Computed values

GGA-PBE gives Nb substituting for Hf in AgHf2Sb3 (P-4m2) (1 in 8) (remark: doubtful: it includes the strain energy of another functional's geometry) an energy of substitution of 0.72 eV.
vdW-DF-C09 predicts that an Ag_{Cu} center in rhombohedral CoCuSi4 (R-3m) (substitution level 1/4) (remark: doubtful: it includes the strain energy of another functional's geometry) has an energy of substitution of 1.40 eV.
SevenNet-l3i5+D3(BJ) (machine-learned potential) gives a Sb_{Se} center (site 1 of 2) in trigonal InGa3Se2S2 (P3m1) (substitution level 1/8) an energy of substitution of 1.55 eV.
r²SCAN gives a Sn_{Si} center (site 1 of 2) in 6R-calcium disilicide (R-3m) (substitution level 1/16) an energy of substitution of 0.52 eV.
r²SCAN gives an As_{S} center (site 2 of 4) in rhombohedral TiMoS4 (R3m) (substitution level 1/16) (remark: doubtful: it includes the strain energy of another functional's geometry) an energy of substitution of 2.39 eV.
PET-OMAD-S (machine-learned potential) predicts that a Zn_{Al} center in FeSi-type PtAl (substitution level 1/16) has an energy of substitution of 1.01 eV.
GGA-PBEsol predicts that P substituting for O (next to 2 Cd and 4 Mg) in Mg2CdZnO4 (P4/mmm) (1 in 16) has an energy of substitution of 6.62 eV.
r2SCAN+SOC predicts that a Nb_{Ti} center (site 3 of 3) in monoclinic HfTi3C2N2 (Pm) (substitution level 1/12) (remark: doubtful: it includes the strain energy of another functional's geometry) has an energy of substitution of 1.06 eV.
GGA-PBEsol predicts that an Al_{Zn} center in tetragonal CdZnSe2 (P-4m2) (substitution level 1/8) (remark: doubtful) has an energy of substitution of 0.50 eV.
GGA-PBE predicts that F substituting for C in Si7C (P-43m) (1 in 4) has an energy of substitution of -2.39 eV.
MACE-MPA-0 (machine-learned potential) gives a Cu_{Cd} center in rhombohedral cadmium sulfide (R3m) (-0.75% biaxial strain in the (111) plane, 1/16 doping) an energy of substitution of 0.89 eV.
PET-OMat-S+D3(BJ) (machine-learned potential) predicts that a Cl_{S} center in orthorhombic CuGaSTe (I212121) (substitution level 1/8) has an energy of substitution of 0.64 eV.
PET-MAD-S 1.6+D3(BJ) (machine-learned potential) gives a Zn_{Ga} center (site 3 of 4) in monoclinic InGaSe2 (Pm) (substitution level 1/8) an energy of substitution of 0.23 eV.
r²SCAN predicts that a Sn_{Al} center (next to 8 Al, 3 Nb and 1 Ta) in monoclinic TaNbAl6 (C2/m) (substitution level 1/18) (remark: doubtful: it includes the strain energy of another functional's geometry) has an energy of substitution of 1.31 eV.
GGA-PBEsol gives P substituting for S (site 2 of 4) in a sheet of Sn3S4Se2 (1 in 12) an energy of substitution of 2.08 eV.
PBE+D3(BJ) predicts that a P_{Se} center (next to 3 Mo) in rhombohedral Mo3WS4Se4 (R3m) (substitution level 1/8) has an energy of substitution of 1.11 eV.